First-principles data

Within GGA-PBE, Cd$_{3}$STe$_{2}$ in I$\bar{4}$m2, tetragonal (+2% (100) biaxial strain, out-of-plane dimension fixed) is found to have a ΔE vs. the undeformed cell of 6.596 meV/atom and an average of the two in-plane principal stresses (tension taken as positive) of 1.696 GPa.